DFT results

| crystal | space group | system | method | remark | result | measured |
|---|---|---|---|---|---|---|
| (11-20)-oriented GaSb surface | R-3m, No. 166 | t_film = 8.7 Å | r2SCAN+SOC | doubtful: it includes the strain energy of another functional's geometry | surface energy 0.59 J/m² | - |
| BaCa2Zn2Ga2 | R-3m, No. 166 | neutral Ga vacancy, supercell size: 28 atoms | DFT-r2SCAN | doubtful: the average over energy may be far from the value at the Fermi level itself, and can even change the other way | density of states within about 0.4 eV of the Fermi level 0.447 states/eV per atom | - |
| Al5N3As2 | C2, No. 5 | - | DFT (LDA) | - | hole mass (harmonic mean over directions) 1.182 m_e | - |
| In2BiSe4 | Imma, No. 74 | - | SevenNet-0 (machine-learned potential) | - | volume 30.5 Å³ per atom | - |
| Mg2AgAuIn2Te6 | P1, No. 1 | - | r2SCAN+D4 | doubtful: it includes the strain energy of another functional's geometry | formation energy -0.54 eV per atom | - |
| Hf2CoAl8 | Cmmm, No. 65 | substitutional In on the Al site (site 1 of 3), 1/24 substitution | DFT-HSE06 | - | substitution energy 0.73 eV | - |
| GeSi2 | P2/m | Al substituting for Si (next to 2 Ge and 2 Si), 1 in 16 | DFT-r2SCAN | - | substitution energy 0.75 eV | - |
| Mg2SiO4 | Cmc21, No. 36 | - | TASK | - | theoretical widest gap near the Fermi level 7.300 eV; theoretical gap between filled and empty levels 7.300 eV | Mg2SiO4 (forsterite, Pnma): optical gap = 7.5 eV (single crystal, onset of absorption, possibly excitonic, band gap may be higher, optical transmission) |